Simulation summary

r²SCAN with semicore states run on amorphous InGaZnO4 of low density (5.53 g/cm³), O atom (bonded to 2 In and 1 Zn at 1.95 to 2.21 Å), defect-free, quenched sample 7 (remark: such values missed their lab check; a learned potential made the glass) finished: quadrupole coupling C_Q of ¹⁷O = 4.42 MHz